Computed values

rev-vdW-DF2 run on YZnPSe in #166 finished: volume = 23 Å³ per atom